{"compound": "180° domain wall on (010) in polar orthorhombic (Pca21) ZrO2", "system": "with the tetragonal pattern reversed and the polar layers in register, which is locally Pbca, strained across the polar axis by +1.5% along a and 0% along b", "method": "HSE06 on r²SCAN+rVV10 geometries", "remark": "not checked against measurements", "domain-wall energy [mJ/m²]": 18.5}